First-principles data

We ran PBE+D3(BJ) on sodium tin phosphide (NaSnP) (space group P6₃mc) and found that its atomic volume is 24.6 Å³/atom.

When indium aluminum phosphide (InAl₂P₃) (space group P3m1) is calculated with GW (G0W0 from PBE), the calculated bandgap is 1.94 eV.

When barium tantalum oxide (BaTaO₃) (space group Pm3̄m) is calculated with DFT (PBEsol), the atomic volume is 13.6 Å³/atom.

When ordered Hf₀.₅Ti₀.₅VSi₂ (space group Pm) is calculated with DFT (PBEsol), the heat of formation is -0.65 eV/atom.

We ran DFT (PBEsol) on B4 N3 P1 (space group P4̄3m) and found that its atomic volume is 7.3 Å³/atom.

When Fe1 O6 Sb1 Sr3 (space group R3̄c) is calculated with PBE+U, the magnetic moment is 0.42 μB/atom.

When titanium niobium germanide (TiNbGe₄) (space group Amm2) is calculated with PET-OMAD-S (machine-learned potential), the atomic volume is 16.0 Å³/atom.

We ran DFT (PBEsol) on the Mo-Ag compound MoAg (space group R3̄m) and found that its heat of formation is 0.49 eV/atom.